monoclinic Ge2MoS7 in C2/m, No. 12 / r²SCAN+rVV10 / formation energy -0.3 eV atom⁻¹
Ruddlesden–Popper Sr3Ti2O7(001) / r2SCAN / valence band maximum below the vacuum level 4.0 eV